## W2CSi (space group Imm2, #44)
DFT-PBEsol results
polycrystalline Poisson's ratio ν (Hill average): 0.270
speed of sound (longitudinal, polycrystalline): 5.577 km s⁻¹
aggregate shear-wave velocity VS: 3.130 km s⁻¹
Debye temperature from elastic wave velocities: 446.2 K

## FrCdI3 (space group Pm-3m, #221)
PET-MAD-S 1.6 (machine-learned potential) results
polycrystalline Poisson's ratio ν (Hill average): 0.278
speed of sound (longitudinal, polycrystalline): 2.557 km s⁻¹
aggregate shear-wave velocity VS: 1.419 km s⁻¹
Debye temperature from elastic wave velocities: 134.6 K

## RbKSe (space group F-43m, #216)
DFT (LDA) results
polycrystalline Poisson's ratio ν (Hill average): 0.326
speed of sound (longitudinal, polycrystalline): 3.132 km s⁻¹
aggregate shear-wave velocity VS: 1.593 km s⁻¹
Debye temperature from elastic wave velocities: 159.7 K

## In4LaY (space group F-43m, #216)
DFT-PBEsol results
polycrystalline Poisson's ratio ν (Hill average): 0.281
speed of sound (longitudinal, polycrystalline): 3.827 km s⁻¹
aggregate shear-wave velocity VS: 2.112 km s⁻¹
Debye temperature from elastic wave velocities: 238.5 K

## Ca4Co (space group Pm-3m)
DFT-HSE06 results
polycrystalline Poisson's ratio ν (Hill average): 0.244
speed of sound (longitudinal, polycrystalline): 4.736 km s⁻¹
aggregate shear-wave velocity VS: 2.757 km s⁻¹
Debye temperature from elastic wave velocities: 281.0 K

## rock-salt yttrium antimonide (space group Fm-3m, #225)
DFT-PBEsol results
polycrystalline Poisson's ratio ν (Hill average): 0.263
speed of sound (longitudinal, polycrystalline): 4.348 km s⁻¹
aggregate shear-wave velocity VS: 2.466 km s⁻¹
Debye temperature from elastic wave velocities: 267.0 K

## ordered Ta0.5Nb0.5W (space group P2/m, #10)
DFT-PBEsol results
polycrystalline Poisson's ratio ν (Hill average): 0.355
speed of sound (longitudinal, polycrystalline): 4.764 km s⁻¹
aggregate shear-wave velocity VS: 2.261 km s⁻¹
Debye temperature from elastic wave velocities: 297.7 K

## Ba2FeSbO6 (space group Fm-3m)
DFT-HSE06 results
remark: not the ground state
polycrystalline Poisson's ratio ν (Hill average): 0.259
speed of sound (longitudinal, polycrystalline): 6.375 km s⁻¹
aggregate shear-wave velocity VS: 3.637 km s⁻¹
Debye temperature from elastic wave velocities: 508.9 K

## ZrCuIn (space group F-43m, #216)
DFT-HSE06 results
polycrystalline Poisson's ratio ν (Hill average): 0.260
speed of sound (longitudinal, polycrystalline): 4.997 km s⁻¹
aggregate shear-wave velocity VS: 2.845 km s⁻¹
Debye temperature from elastic wave velocities: 347.3 K

## Sr8RuPt3 (space group Pm-3m)
DFT-HSE06 results
polycrystalline Poisson's ratio ν (Hill average): 0.327
speed of sound (longitudinal, polycrystalline): 2.964 km s⁻¹
aggregate shear-wave velocity VS: 1.504 km s⁻¹
Debye temperature from elastic wave velocities: 155.6 K

## Ti6ZnGa (space group Pm-3, #200)
HSEsol results
polycrystalline Poisson's ratio ν (Hill average): 0.241
speed of sound (longitudinal, polycrystalline): 6.524 km s⁻¹
aggregate shear-wave velocity VS: 3.812 km s⁻¹
Debye temperature from elastic wave velocities: 503.8 K

## NbTiSi2 (space group Amm2, #38)
DFT-PBEsol results
polycrystalline Poisson's ratio ν (Hill average): 0.265
speed of sound (longitudinal, polycrystalline): 7.476 km s⁻¹
aggregate shear-wave velocity VS: 4.227 km s⁻¹
Debye temperature from elastic wave velocities: 570.1 K

## potassium hexafluoroniobate (KNbF6) (space group Fm-3m, #225)
DFT-PBEsol results
polycrystalline Poisson's ratio ν (Hill average): 0.345

## Sr2AgAs (space group Fm-3m, #225)
BEEF-vdW results
polycrystalline Poisson's ratio ν (Hill average): 0.228
speed of sound (longitudinal, polycrystalline): 3.541 km s⁻¹
aggregate shear-wave velocity VS: 2.102 km s⁻¹
Debye temperature from elastic wave velocities: 224.8 K

## Ba2ZrMnO6 (space group Fm-3m, #225)
DFT-PBEsol results
remark: not the ground state
polycrystalline Poisson's ratio ν (Hill average): 0.243
speed of sound (longitudinal, polycrystalline): 6.908 km s⁻¹
aggregate shear-wave velocity VS: 4.024 km s⁻¹
Debye temperature from elastic wave velocities: 566.9 K

## HfZr2Zn3 (space group P4/mmm, #123)
DFT-PBEsol results
polycrystalline Poisson's ratio ν (Hill average): 0.312
speed of sound (longitudinal, polycrystalline): 4.681 km s⁻¹
aggregate shear-wave velocity VS: 2.447 km s⁻¹
Debye temperature from elastic wave velocities: 313.0 K

## La3GaO (space group Pm-3m, #221)
DFT (LDA) results
polycrystalline Poisson's ratio ν (Hill average): 0.289
speed of sound (longitudinal, polycrystalline): 4.333 km s⁻¹
aggregate shear-wave velocity VS: 2.361 km s⁻¹
Debye temperature from elastic wave velocities: 273.9 K

## SrAgPd2Ga (space group I-4m2)
DFT-PBEsol results
polycrystalline Poisson's ratio ν (Hill average): 0.411
speed of sound (longitudinal, polycrystalline): 3.621 km s⁻¹
aggregate shear-wave velocity VS: 1.409 km s⁻¹
Debye temperature from elastic wave velocities: 174.1 K

## SrHe2TiF6 (space group Fm-3m, #225)
DFT-PBEsol results
polycrystalline Poisson's ratio ν (Hill average): 0.333

## fluorite CdF2 (space group Fm-3m)
DFT-r2SCAN results
polycrystalline Poisson's ratio ν (Hill average): 0.361
speed of sound (longitudinal, polycrystalline): 5.048 km s⁻¹
aggregate shear-wave velocity VS: 2.357 km s⁻¹
Debye temperature from elastic wave velocities: 334.7 K
expt.: Poisson's ratio = 0.358 (fluorite, 295 K, Hill average of single-crystal constants, ultrasonic pulse), longitudinal speed of sound = 4.829 km/s (fluorite, 295 K, Hill average of single-crystal constants, ultrasonic pulse), transverse speed of sound = 2.26 km/s (fluorite, 295 K, Hill average of single-crystal constants, ultrasonic pulse), Debye temperature = 328.5 K (fluorite, calorimetric)

## Zr2AuAg (space group Pmm2, #25)
DFT-PBEsol results
polycrystalline Poisson's ratio ν (Hill average): 0.377
speed of sound (longitudinal, polycrystalline): 4.053 km s⁻¹
aggregate shear-wave velocity VS: 1.799 km s⁻¹
Debye temperature from elastic wave velocities: 226.6 K

## V6GeAs (space group Pm-3, #200)
DFT-PBEsol results
polycrystalline Poisson's ratio ν (Hill average): 0.296
speed of sound (longitudinal, polycrystalline): 6.800 km s⁻¹
aggregate shear-wave velocity VS: 3.663 km s⁻¹
Debye temperature from elastic wave velocities: 519.3 K

## LiTiRhPb (space group F-43m, #216)
DFT-PBEsol results
polycrystalline Poisson's ratio ν (Hill average): 0.334
speed of sound (longitudinal, polycrystalline): 4.485 km s⁻¹
aggregate shear-wave velocity VS: 2.241 km s⁻¹
Debye temperature from elastic wave velocities: 298.6 K

## BaLaSc2O6 (space group Fm-3m)
DFT-HSE06 results
polycrystalline Poisson's ratio ν (Hill average): 0.293
speed of sound (longitudinal, polycrystalline): 6.638 km s⁻¹
aggregate shear-wave velocity VS: 3.594 km s⁻¹
Debye temperature from elastic wave velocities: 497.6 K

## WMoRhRu (space group Pmmm, #47)
DFT-PBEsol results
polycrystalline Poisson's ratio ν (Hill average): 0.293
speed of sound (longitudinal, polycrystalline): 6.070 km s⁻¹
aggregate shear-wave velocity VS: 3.283 km s⁻¹
Debye temperature from elastic wave velocities: 448.5 K

## Ca3ZnO (space group Pm-3m)
DFT-PBEsol results
polycrystalline Poisson's ratio ν (Hill average): 0.224
speed of sound (longitudinal, polycrystalline): 5.603 km s⁻¹
aggregate shear-wave velocity VS: 3.340 km s⁻¹
Debye temperature from elastic wave velocities: 395.0 K

## ordered Si0.5Ge0.125Sn0.375 (space group Cmm2, #35)
GFN1-xTB (tight binding) results
polycrystalline Poisson's ratio ν (Hill average): 0.340
empirically estimated Vickers hardness: 3.680 GPa
speed of sound (longitudinal, polycrystalline): 4.697 km s⁻¹
aggregate shear-wave velocity VS: 2.315 km s⁻¹
Debye temperature from elastic wave velocities: 265.7 K

## V3PdN (space group Pm-3m, #221)
DFT-PBEsol results
polycrystalline Poisson's ratio ν (Hill average): 0.301
speed of sound (longitudinal, polycrystalline): 7.271 km s⁻¹
aggregate shear-wave velocity VS: 3.877 km s⁻¹
Debye temperature from elastic wave velocities: 566.6 K

## zinc-blende gallium bismuthide
PET-OMAD-S (machine-learned potential) results
polycrystalline Poisson's ratio ν (Hill average): 0.327
speed of sound (longitudinal, polycrystalline): 2.853 km s⁻¹
aggregate shear-wave velocity VS: 1.445 km s⁻¹
Debye temperature from elastic wave velocities: 152.5 K

## Ta3Te (space group Pm-3n, #223)
DFT (LDA) results
polycrystalline Poisson's ratio ν (Hill average): 0.296
speed of sound (longitudinal, polycrystalline): 4.567 km s⁻¹
aggregate shear-wave velocity VS: 2.457 km s⁻¹
Debye temperature from elastic wave velocities: 314.3 K

## Ba2NiCuAs2 (space group P-6m2, #187)
DFT-PBEsol results
polycrystalline Poisson's ratio ν (Hill average): 0.279
speed of sound (longitudinal, polycrystalline): 4.117 km s⁻¹
aggregate shear-wave velocity VS: 2.280 km s⁻¹
Debye temperature from elastic wave velocities: 263.6 K

## Lu2Zr2S7 (space group Fd-3m, #227)
DFT-PBEsol results
polycrystalline Poisson's ratio ν (Hill average): 0.367
speed of sound (longitudinal, polycrystalline): 4.777 km s⁻¹
aggregate shear-wave velocity VS: 2.189 km s⁻¹
Debye temperature from elastic wave velocities: 261.1 K